Simulation summary

1. zirconium titanium nitride ZrTi₃N₃ [#8], spin-orbit: if heavy: linear response in r2SCAN electron-phonon mass enhancement parameter λ at the r2SCAN level, after any spin-orbit coupling correction 0.46
2. zinc manganese gallium sulfide ZnMnGa₄S₈ [#81]: DFT-HSE06 theoretical band gap 3.4 eV
3. BaZn5 [P6/mmm], spin-orbit: if heavy: isotropic Eliashberg theory in r2SCAN isotropic Eliashberg Tc 2.9 K
4. Ge₄Te₅ [#164]: DFT-r2SCAN bulk resistivity at room temperature 85 micro-ohm cm
5. ZnGaGeN3 [C222], temperature: 300: DFT-r2SCAN largest eigenvalue of κ_lat (r2SCAN, phonon BTE, T = 300 K) 79.46 W/(m K), average lattice thermal conductivity κL at 300 K without isotope scattering (Boltzmann transport equation, r2SCAN) 84.57 W/(m K), four-phonon (4ph) share of scattering among the phonons responsible for heat transport at 300 K from the Peierls–Boltzmann equation in r2SCAN 3.1 %, phonon mean free path at 50% cumulative lattice thermal conductivity at 300 K (BTE, r2SCAN) 380.7 nm, lattice thermal conductivity along the a axis at 300 K from the Boltzmann transport equation with r2SCAN 79.46 W/(m K), phonon thermal conductivity along b at 300 K from r²SCAN Boltzmann transport calculations 72.68 W/(m K)
6. TlGeTe₂ [#14], temperature: 300: Boltzmann equation in r2SCAN+rVV10 isotropically averaged lattice contribution to the thermal conductivity at 300 K (vdW-corrected r2SCAN) 0.27 W/(m K), smallest eigenvalue of the κL tensor at 300 K (r2SCAN-BTE) 0.22 W/(m K), max-to-min anisotropy ratio of the phonon thermal conductivity at 300 K from r²SCAN BTE calculations 1.56, average phonon broadening relative to mode frequency at 300 K from the BTE with the r2SCAN functional 5.31 %, ratio of coherence conductivity κc to total lattice thermal conductivity κL at 300 K (BTE with the r2SCAN functional) 37.53 %
7. Mn₂GeAs₃ [#44]: r2SCAN, quasi-harmonic to first order average linear CTE at 300 K (r2SCAN) 2.9 10⁻⁶/K, r²SCAN mean coefficient of linear thermal expansion (CLTE) between 300 and 1000 K 3.5 10⁻⁶/K, r2SCAN Grüneisen parameter γ at 300 K 0.30, thermal pressure coefficient αK_T at 300 K calculated with r²SCAN 0.50 MPa/K
8. intermetallic ZnAl₂ [#63]: optB86b-vdW E_f 0.0 eV/atom
9. YIr(BO₃)₂ [#148]: DFT-r2SCAN bulk modulus B 186 GPa
10. Ba6SrYb2Al6O18 [Pnnm]: DFT-r2SCAN bulk modulus B 102 GPa
11. Li₃Ti₂V₃FeCo₄Ge₅ [#44]: r2SCAN+rVV10 E_f -0.4 eV/atom
12. nickel gallium telluride Ni₃GaTe₂ [#194]: DFT-r2SCAN ρph(300 K) along the best-conducting direction (r2SCAN) 15.15 micro-ohm cm, r2SCAN electrical resistivity anisotropy ratio (max/min) 14.90, r2SCAN electron-phonon resistivity at 77 K in the Ziman approximation 3.71 micro-ohm cm, temperature coefficient of the phonon-limited resistivity at 300 K in r2SCAN 0.358 % per K, τ_Drude (300 K, r2SCAN) 14.0 fs, plasma energy ħω_p (r2SCAN) 3.98 eV
13. lithium beryllium antimonide LiBeSb [#186], (0001) surface plane: r2SCAN+rVV10 γ_surf 0.7 J/m2
14. LiPdBe4 [F-43m]: DFT-r2SCAN density 4.32 g/cc, decomposition energy ΔEd (compound minus competing phases) 5 meV/atom, cohesive energy Ec 3.76 eV/atom, density of states at the Fermi energy 0.31 per eV per atom
15. silver scandium telluride AgScTe₂ [#113]: perturbation theory (r2SCAN) ε∞ (AMSET input) 13.0
16. PbSc₂Te₃Se [#160]: DFT-r2SCAN density 5.83 g/cc, cohesive energy Ec 4.09 eV/atom